First-principles data

Formula & System & Theory & Remark & Quadrupole coupling C_Q of ¹⁷O [MHz] \\
\hline
amorphous In-Zn mixed oxide with a molar In-to-Zn ratio of 2:1 & O atom (bonded to 3 In and 1 Zn; 3.96 Å from the defect) at interstitial H (charge -1; as a hydroxyl; nearest metals Zn at 2.2 Å, In at 2.3 Å, In at 2.4 Å, In at 2.6 Å and Zn at 2.7 Å) & LAK on r2SCAN geometries & such values missed their lab check; a learned potential made the glass; it may ionize in a larger cell; metals trap two of the electrons, and in HSE06 such forms are almost never as stable as charge +1; includes a lasting rearrangement of the glass & 3.04 \\
amorphous In-Ga-Zn-O (In:Ga:Zn = 2:3:1) & O atom (bonded to 1 In and 3 Ga at 1.81 to 2.28 Å), non-defective cell, melt-quench realization 8 & HSE06 on r2SCAN geometries & such values missed their lab check; a learned potential made the glass & -2.23 \\